Computed values

Crystal	Space group	System	Method	Remark	Result
RhAl	Pm-3m, No. 221	(210) surface, outer planes as cut: Al/Rh/Al/Rh at depths of 0.0/0.7/1.3/2.0 Å	rev-vdW-DF2	not checked against measurements	γ_surf (at mid-range chemical potentials) 2.18 J m⁻²; γ_surf (Al-poor limit) 2.55 J m⁻²; γ_surf (Al-rich limit) 1.80 J m⁻²
isolated slab with 8 metal-atom layers built from bulk antipolar Pbca HfO2 in the (011) orientation	-	indexed with a = 10.0 Å, b = 5.2 Å, c = 5.0 Å, coverage of 3 H2O per 72 Å² on each surface	LDA on r2SCAN+rVV10 geometries	the same calculation in r2SCAN+rVV10 missed its lab check	γ_surf (mean of both faces, relative to the crystal and free H2O at 0 K) 0.51 J m⁻²; ΔE per adsorbed H2O with respect to the clean film (negative when adsorption is favored) -2.341 eV